Computed values

Formula; Symmetry; Case; Functional; Result
WRe₁₆OsAs₄₂(100) surface; Cm, monoclinic; -; RPBE; ΔE_H (RPBE) -0.23 eV
Th₃As₅S; P2₁/c, monoclinic; -; RPBE; "ΔE_H (RPBE) 0.12 eV; *OH adsorption energy ΔE from RPBE -1.54 eV; H adsorption energy minus OH adsorption energy (RPBE) 1.66 eV"
TaMnGa6; P4/mmm; (112) surface, slab: large; RPBE; ΔE_H (RPBE) -0.29 eV
Ba₂ScReO₆(100) surface; Fm-3m, cubic; -; RPBE; ΔE_H (RPBE) -0.32 eV